compound & space group & system & functional & remark & result \\
\hline
Ga$_{2}$InN$_{2}$As(11-20) & P3m1 & 5.3 Å film & hybrid DFT (HSE06) & - & ionisation energy 5.39 eV \\
Al$_{4}$Fe$_{8}$U & C2/m & point defect Sn$_{\mathrm{Al}}$, 1 in 8 & DFT (PBEsol) & doubtful & unit-cell parameter a 9.690 angstrom; lattice constant b 8.434 angstrom; unit cell dimension c 4.756 angstrom; mean distance between the dopant and its 14 nearest neighbours 2.784 angstrom; change in cell volume per atom 2.808 % \\